First-principles data

1. Pb2WO5 (C2/m), neutral oxygen vacancy: DFT (r2SCAN) change in net spin moment caused by a single vacancy 0.00 Bohr magnetons